{"formula": "amorphous InGaZnO4 of low density (5.24 g/cm³)", "case": "O atom (neighbours Zn at 1.86 Å (which has 4 O), In at 2.17 Å (6 O), Ga at 2.21 Å (5 O), In at 2.21 Å (5 O); 2.59 Å from the defect) at an O vacancy (charge +1; the missing O was bonded to 2 In and 2 Zn; nearest metals In at 1.8 Å, In at 2.1 Å, Zn at 2.2 Å, Zn at 2.3 Å and Ga at 3.4 Å)", "xc": "r2SCAN", "remark": "not checked against measurements; a learned potential made the glass; this form is never the stable one in HSE06", "isotropic ¹⁷O hyperfine constant a_iso [MHz]": -35.7, "¹⁷O hyperfine coupling A_xx (smallest-magnitude principal value) [MHz]": -27.1, "¹⁷O hyperfine tensor eigenvalue of second-largest magnitude [MHz]": -27.6, "principal ¹⁷O HFCC (largest in magnitude) [MHz]": -52.4}